RPA@PBEsol//r²SCAN+rVV10 predicts that EtSH adsorbed on fluorinated monoclinic HfO2(001), with 7.6 bridging F per nm² (molecularly adsorbed at 0.95 per nm²) (remark: not checked against measurements; one of several forms of this termination; the surface is metastable, as it has a lower form) has a binding energy to the surface (negative if bound) of -1.03 eV.
r²SCAN + T-matrix and Boltzmann transport predicts that carbon on the aluminum site in alpha-Al₂O₃ (orientationally averaged, 1×10²⁰ cm⁻³ defects in the +1 charge state, C displaced from the lattice site on relaxation, without phonon–carrier scattering) (remark: this method missed its lab check on dopants that give free carriers; the defect's scattering is probably a little low) has a lattice thermal conductivity at 300 K with defect scattering from force-constant changes only of 29.6 W/m·K.
r2SCAN meta-GGA predicts that an O atom (bonded to 4 In; 3.97 Å from the defect) at interstitial H (charge -1; as H on metal; nearest metals In at 1.9 Å, In at 1.9 Å, Zn at 2.7 Å, In at 3.2 Å and In at 3.3 Å) in amorphous In-Ga-Zn oxide (In:Ga:Zn = 3:2:1) (remark: not checked against measurements; a learned potential made the glass; usually not the lowest form at this charge; without the cell's charged background, about 0.2 eV higher per unit of positive charge; with the core hole its sign may differ) has an initial-state O 1s core-level shift (CLS) from the mean O binding energy in the defect-free film of -0.48 eV and an initial-state contribution to the O 1s binding energy shift, referenced to the same atom with no defect present of -0.02 eV.
HSE06 hybrid DFT predicts that Ta_Mo–H_ad complex in free-standing monolayer 2H-MoS₂ (remark: the same atoms are lower as another defect; such sites, shapes and spins missed their lab check) has a μ_spin, net, at charge -1 of 1 μB, a nearest-neighbour Ta–S distance in charge state -1 of 2.43 angstrom, a net atomic charge of Ta from Bader analysis, charge state -1 of 1.87 e, a nearest-neighbour H–S distance in charge state -1 of 1.38 angstrom, a height of the H atom above the outermost atomic plane (q = -1) of 1.09 angstrom and a net atomic charge of H from Bader analysis, charge state -1 of 0.02 e.